First-principles data

amorphous In-Ga-Zn-O (In:Ga:Zn = 1:3:2), Zn atom (bonded to 5 O; 2.17 Å from the defect) at an O vacancy (charge +2; the missing O was bonded to 2 Ga and 1 Zn; nearest metals Ga at 2.0 Å, Zn at 2.2 Å, Ga at 2.2 Å, Ga at 2.9 Å and Ga at 2.9 Å) by r²SCAN (remark: such values missed their lab check; a learned potential made the glass) -> ⁶⁷Zn quadrupole coupling constant (C_Q) -18.7 MHz, EFG asymmetry parameter η 0.75
AlH(CH3)2* → AlH(CH3)* + CH3* on I-precovered, Al-terminated Al3Ta(110) (5.7 I/nm²), 1.4 nm² surface supercell by harmonic transition-state theory on optB88-vdW//rev-vdW-DF2 (remark: the same calculation in rev-vdW-DF2 missed its lab check on clean surfaces' barriers; an adsorbed state may be short-lived; the layer rearranges into a higher form than its reference, and a lower one may exist; only an estimate, as no saddle converged; further bonds break past the saddle) -> 200 °C forward rate constant, log10(k/s⁻¹) 6.1, 300 °C forward rate constant, log10(k/s⁻¹) 6.9, 400 °C forward rate constant, log10(k/s⁻¹) 7.5
product complex of the gas-phase protolysis MoHCp(CO)3 + CH3OH → MoH(CH3O)(CO)3 + CpH, multiplicity: singlet by PW6B95-D3(BJ)//ωB97X-D3(BJ) (remark: not checked against measurements) -> ΔH_298 with respect to the isolated reactants 160.3 kJ/mol
diffusion of the pair of substitutional In and a vacancy on Al sites along the Σ5 (210)[001] symmetric tilt grain boundary in L12 Al3Sc by GGA-PBEsol (remark: not checked against measurements) -> E_segr vs the same defect in bulk Al3Sc (<0 = bound) -1.25 eV
cubic BAs (space group F-43m), under (001)[110] shear, all other stress components relaxed by r²SCAN -> ρv² of the slowest elastic wave under 24.5% shear strain 20.9 GPa
single Co adatom on Ru(0001) with Zr in a quarter of its top layer by GGA-PBEsol (remark: the same calculation in r2SCAN+rVV10 missed its lab check on metal adatoms; the added element's arrangement is assumed) -> adsorption energy relative to the free atom (negative = bound) -5.236 eV
NaCl-type GaN with 16.7% Li and 16.7% Nb substitution on the cation sublattice, 0 GPa, Ga32Li8Nb8N48 quasirandom supercell, single configuration by LDA (remark: the same calculation in r2SCAN+rVV10 missed its lab check) -> ΔE relative to wurtzite 252.5 meV per formula unit
silicon (100) surface in the 2×1 reconstruction with one chlorine atom at each end of every dimer, etch step Cl2(g) → Cl (held as an anion, near the surface but with no covalent bond to it) + Cl (on the site's own Si and its neighbour Si), with the surface's Si-Si (the named bond) parted (the first reaction of Cl2 near the Si-Si dimer bond of (*Si)2(*SiCl)SiCl; biaxially strained by -2%), 1.14 nm² supercell by HSE06-D3(BJ)//r2SCAN+rVV10 with a ωB97M-V cluster correction (remark: r2SCAN+rVV10 missed its lab check on barriers; another bond may react more easily) -> E(TS) − E(adsorbed reactants) 1.12 eV, energy of the transition state with respect to the infinitely separated reactants 0.96 eV, activation energy of the reverse reaction 0.66 eV, overall forward barrier (maximum energy rise between any two states in reaction order) 1.12 eV